Simulation summary

| Crystal | Space group | Method | Remark | Energy of mixing from HgAlSBr and HgAlSI in the P3m1 structure [meV/atom] |
|---|---|---|---|---|
| Hg3Al3S3IBr2 | P31m | optB88-vdW | doubtful: the cell and its end members may not have kept one structure | -5.682 |